DFT results

r2SCAN predicts that monoclinic Br2Cl4Cs2Zr [C2/m] has a formation energy per atom of -2.2 eV per atom.